Simulation summary

Compound; Case; Method; Remark; Result
amorphous Si0.86N0.14 (2.344 g/cm3); -; r²SCAN+rVV10; a learned potential made the glass; system pressure -1.3 GPa
amorphous Si0.65Al0.21Y0.14OxNy (N/(N+O) = 0.23); -; r²SCAN with HSE06's shift; a learned potential made the glass; "calculated optical gap E_opt from Tauc extrapolation 5.345 eV; index of refraction at 633 nm 1.739"
amorphous Al0.39Si0.31Hf0.21Zr0.09OxNy (N/(N+O) = 0.5); -; r²SCAN+rVV10; a learned potential made the glass; "harmonic specific heat at 500 K 0.584 J/(g K); harmonic specific heat at 600 K 0.615 J/(g K)"
amorphous Zr0.83W0.17O2.17; -; r²SCAN+rVV10; a learned potential made the glass; density 5.73 g/cm3
amorphous Si0.56Al0.25Ta0.19OxNy (N/(N+O) = 0.29); -; a learned potential; -; "density 3.786 g/cm3; number of atoms per unit volume 74.387 atoms/nm³; average cation coordination number 4.250"
amorphous Si30Ga26Zn25W19 oxide; -; r²SCAN+rVV10; a learned potential made the glass; "harmonic specific heat at 100 K 0.201 J/(g K); harmonic specific heat at 150 K 0.290 J/(g K); harmonic specific heat at 200 K 0.359 J/(g K); harmonic specific heat at 250 K 0.414 J/(g K); harmonic specific heat at 300 K 0.457 J/(g K); harmonic specific heat at 400 K 0.518 J/(g K)"
amorphous Ge8P7Se54S31; -; r²SCAN+rVV10; a learned potential made the glass; "harmonic specific heat at 500 K 0.398 J/(g K); harmonic specific heat at 600 K 0.402 J/(g K)"
amorphous Ge25Sb23S52; -; a learned potential; -; "density 3.812 g/cm3; number of atoms per unit volume 36.534 atoms/nm³; mean coordination number ⟨r⟩ 2.761"
amorphous Hf0.1818Si0.1818N0.1818O0.4545; P_Si center, mean over sites; hybrid DFT (HSE06); "this method failed its lab check in oxides; a learned potential made the glass"; "(+1/−1) level relative to the valence band maximum 3.17 eV; (+1/−1) level's depth below the conduction band minimum 1.22 eV"
amorphous Al2O3; Ni on Al's site, mean over sites; hybrid DFT (HSE06); "this method failed its lab check; a learned potential made the glass"; Anderson effective correlation energy U for the -1 charge state 3.70 eV
amorphous C0.72Si0.21H0.07 (1.979 g/cm3); -; r²SCAN+rVV10; a learned potential made the glass; "harmonic specific heat at 100 K 0.205 J/(g K); harmonic specific heat at 150 K 0.370 J/(g K); harmonic specific heat at 200 K 0.529 J/(g K); harmonic specific heat at 250 K 0.672 J/(g K); harmonic specific heat at 300 K 0.799 J/(g K); harmonic specific heat at 400 K 1.01 J/(g K)"
amorphous La0.2Al0.2O0.6; Ti_i center, mean over sites; DFT (r2SCAN); "the same calculation in HSE06 failed its lab check; a learned potential made the glass"; (+3/0) level relative to the valence band maximum 3.35 eV